Formula, Space group, Case, Functional, Remark, Result, experiment
orthorhombic NiRhPd14, Amm2, -, r²SCAN with spin–orbit coupling, -, magnetocrystalline anisotropy constant 0.79 MJ/m³; MCA energy 0.58 meV per magnetic atom; magnetocrystalline anisotropy field μ₀H_A 4.9 T; magnetic hardness parameter κ 2.47; upper bound on (BH)_max 32 kJ/m³, -
trigonal Ba5Pt2O9, P321, "Cl dopant on an O site, 6g site at (0.18, 0.49, 0.03)", r²SCAN with HSE06 band edges, -, zero-phonon line for electron capture in charge state 0 1.85 eV, -
orthorhombic Y3IrSn, Cmcm, 193Ir Mössbauer spectrum, DFT (r2SCAN), -, quadrupolar splitting for Ir 1.97 mm/s; Ir-site V_zz 12.1 ×10²¹ V/m²; asymmetry parameter of the electric field gradient at Ir 0.55, -
cubic PbS(100) on top of tetragonal TeO2(101), -, -, r²SCAN+rVV10 with HSE06 band edges, this method missed its lab check, conduction band discontinuity ΔE_c (positive if higher in the film) -1.02 eV, -
orthorhombic SrPdPtGa5, Imm2, -, DFT (r2SCAN), -, Pt-site V_zz 4.57 ×10²¹ V/m²; asymmetry parameter of the electric field gradient at Pt 0.76, -
monoclinic Ir2Al9, P21/c, 193Ir Mössbauer spectrum, DFT (r2SCAN), -, quadrupolar splitting for Ir 0.93 mm/s; Ir-site V_zz 5.61 ×10²¹ V/m²; asymmetry parameter of the electric field gradient at Ir 0.71, -
Mg6IrAg2, P-3m1, -, DFT (r2SCAN), -, Ir-site V_zz -0.72 ×10²¹ V/m²; asymmetry parameter of the electric field gradient at Ir 0.00; modulus of the iridium nuclear quadrupole coupling e²Qq/h 14.3 MHz; Ir NQR frequency ν_NQR (highest line) 7.14 MHz, -
TlPdTc2O8, P-1, -, r²SCAN shifted to the HSE06 gap, -, zero-frequency electronic refractive index 2.66; ε_inf 7.20; real refractive index (589 nm) 2.62; long-wavelength birefringence 0.898; birefringence Δn at 589 nm 0.702; lowest photon energy with direct absorption coefficient α_dir ≥ 1 μm⁻¹ 1.40 eV, -
Ag2AuPSe4, I-4, 197Au Mössbauer spectrum, r²SCAN+rVV10, -, quadrupolar splitting for Au -0.42 mm/s; Au-site V_zz -3.93 ×10²¹ V/m²; asymmetry parameter of the electric field gradient at Au 0.00, -
rhombohedral Sr14Sn3As12, R3, -, r²SCAN+rVV10 and r²SCAN, -, electron polaron mass 1.7 m_e, -
trigonal Sn2Sb2Te4S, P-3m1, -, r²SCAN with spin–orbit coupling, "The undoped crystal's own electrons and holes change the coefficient by 10 μV/K or more up to 10¹⁸ per cm³ at 300 K, up to 10¹⁹ at 600 K and up to 10²⁰ at 900 K, and the second set's often at heavier doping and lower temperature too. Those values hang on the gap, and on giving electrons and holes the same relaxation time. r2SCAN usually makes a gap too narrow. HSE06 gives these bands a gap of 0.11 eV", thermoelectric power of the undoped crystal parallel to the a axis at 300 K -6 μV/K; thermoelectric power of the undoped crystal parallel to the a axis at 600 K 29 μV/K; thermoelectric power of the undoped crystal parallel to the a axis at 900 K 30 μV/K; Seebeck coefficient S_c of the undoped material at 900 K 128 μV/K, -
tetragonal Rb2HgPdI6, I4/mmm, -, r²SCAN+rVV10, -, Hg-site V_zz -43.5 ×10²¹ V/m²; asymmetry parameter of the electric field gradient at Hg 0.00; modulus of the mercury nuclear quadrupole coupling e²Qq/h 407 MHz; Hg NQR frequency ν_NQR (highest line) 204 MHz, -
tetragonal Zr2MnGa, P4/mmm, -, DFT (r2SCAN), -, critical temperature for antiferromagnetic order 913 K; T_MF 1130 K; paramagnetic Curie–Weiss temperature 867 K; width of the magnon spectrum 273 meV; fastest spin-wave speed 35 km s⁻¹, -
monoclinic Ba5AuI5, C2/m, -, r²SCAN+rVV10, -, shortest Ba–Au bond length 3.17 Å; shortest Ba–I bond length 3.46 Å, -
tavorite iron fluorosulfate, C2/c, at T = 300 K, r²SCAN+U, -, "median phonon group velocity (heat-carrying modes, minimum-κ direction) 1.7 km s⁻¹; median heat-carrier lifetime in the least thermally conductive direction 4.7 ps", -
Zr4AgAuN2, Amm2, -, DFT (r2SCAN), -, Au-site V_zz 25.9 ×10²¹ V/m²; asymmetry parameter of the electric field gradient at Au 0.09; modulus of the gold nuclear quadrupole coupling e²Qq/h 342 MHz; Au NQR frequency ν_NQR (highest line) 171 MHz, -
monoclinic CuNbO3, P21/c, "Mg dopant on a Cu site, optimal growth conditions for forming the defect", r²SCAN with HSE06 band edges, further charges may be stable, formation energy in the +1 charge state with the Fermi level at the valence band maximum -0.40 eV, -
cubic Ba2CeNpO6, Fm-3m, -, DFT (r2SCAN), -, shortest Np–O bond length 2.21 Å; shortest Ce–O bond length 2.23 Å; shortest Ba–O bond length 3.14 Å, -
isoferroplatinum (FePt3), -, -, r²SCAN with spin–orbit coupling, -, magnetocrystalline anisotropy constant 0.45 MJ/m³; MCA energy 0.16 meV per magnetic atom, "FePt3 (chemically disordered, Fm-3m): magnetic anisotropy constant = 0.006 MJ/m³ (film, uniaxial Ku, disordered by ion irradiation)"
monoclinic Ag2CdGeTe3Se, Cm, -, r²SCAN+rVV10, -, one-dimensional r.m.s. amplitude of vibration of silver atoms at 298 K 0.207 Å; one-dimensional r.m.s. amplitude of vibration of cadmium atoms at 298 K 0.165 Å; one-dimensional r.m.s. amplitude of vibration of germanium atoms at 298 K 0.119 Å; one-dimensional r.m.s. amplitude of vibration of tellurium atoms at 298 K 0.149 Å; one-dimensional r.m.s. amplitude of vibration of selenium atoms at 298 K 0.140 Å, -
cubic Cr6AlSi, Pm-3, -, r²SCAN with spin–orbit coupling, -, μ_orb of Cr (spins ∥ [111]) -0.007 Bohr magnetons; μ_orb of Cr (spins ∥ [2 −1 −1]) -0.005 Bohr magnetons, -
orthorhombic Pd3Pt2Al, Cmmm, -, DFT (r2SCAN), -, Pt-site V_zz 4.81 ×10²¹ V/m²; asymmetry parameter of the electric field gradient at Pt 0.86, -
cation-ordered rock-salt lithium orthoniobate, -, W dopant on a Nb site, r²SCAN with HSE06 band edges, -, emission bandwidth at 300 K for hole capture by a center of charge 0 0.73 eV, -
orthorhombic BaCu2S2, -, -, r²SCAN with spin–orbit coupling, -, relaxation-time-normalized electrical conductivity of the undoped crystal at 600 K 2e-05 ×10¹⁸ per Ω m s, -
tetragonal Co4Ni15Pt, P4/mmm, -, r²SCAN with spin–orbit coupling, -, orbital magnetic moment of platinum with spins along c 0.103 Bohr magnetons; platinum orbital moment m_orb for S ∥ a 0.105 Bohr magnetons, -
SiO2(100) (I-42d) with a fcc Rh(111) overlayer, -, -, r²SCAN+rVV10, -, interface dipole potential -0.57 eV, -
orthorhombic TaPtS5, Cmcm, hole-type charge carriers, r²SCAN with spin–orbit coupling, "The undoped crystal's own electrons and holes change the coefficient by 10 μV/K or more up to 10²⁰ per cm³ at 300 K, up to 10²¹ at 600 K and up to 10²¹ at 900 K, and the second set's often at heavier doping and lower temperature too. Those values hang on the overlap, and on giving electrons and holes the same relaxation time. r2SCAN can close a real gap. HSE06 gives these bands no gap", maximum PF/τ at 300 K 0.73 ×10¹⁰ W/(m K² s), -
monoclinic MoS2Cl3, P21/c, -, hybrid DFT (HSE06), -, computed minimum direct band gap 2.23 eV, -
cubic Sr2MgRuO6, Fm-3m, -, hybrid DFT (HSE06), -, computed electronic band gap 0.4 eV, -
monoclinic ordered Mg0.5Cd0.5O, Cm, "interstitial Cd, optimal growth conditions for forming the defect", r²SCAN with HSE06 band edges, further charges may be stable, formation energy in the +2 charge state with the Fermi level at the valence band maximum -1.98 eV; formation energy in the +1 charge state with the Fermi level at the valence band maximum 0.19 eV; formation energy in the 0 charge state with the Fermi level at the valence band maximum 2.55 eV, -
a-Al0.6Sr0.4O1.3/GaN stack, -, -, r²SCAN with hybrid band edges, a learned potential made the glass; this method missed its lab check, VBO (barrier for holes from the semiconductor into the insulator) 1.254 eV, -
Y5Zn2Bi, I4/mcm, -, DFT (r2SCAN), -, paramagnetic Curie–Weiss temperature 6.3 K, -